compound  system  functional  remark  result
one N₂ molecule on free-standing single-layer graphene with one O-substituted nanopore (six C atoms of one ring removed, 6 edge C → O)  translocation transition state  r2SCAN+rVV10  -  distance between the center of mass and the sheet midplane 0.01 Å; lateral center-of-mass offset from the defect center 0.00 Å; acute angle between the molecule's axis and the sheet's normal 0 degrees; Bader charge q of the molecule 0.00 e; shortest contact distance d_min from N in the molecule to O in the sheet 2.88 Å; N-N bond length in the molecule 1.097 Å
one HCl molecule on free-standing monolayer h-BN with a triangular nine-atom hole (six B and three N) whose 9 rim atoms each carry one H  in its physisorption well  r2SCAN+rVV10  the molecule can also react with the sheet  distance between the center of mass and the sheet midplane 1.27 Å; lateral center-of-mass offset from the defect center 1.06 Å; angle between the line from the molecule's Cl to its H and the normal that points away from the sheet 135 degrees; Bader charge q of the molecule -0.09 e; shortest contact distance d_min from H in the molecule to N in the sheet 1.70 Å; Cl-H bond length in the molecule 1.356 Å